Computed values

With r²SCAN, we obtain for Zr3ZnO in Cmcm, No. 63 a ΔHf of -1.33 eV/atom.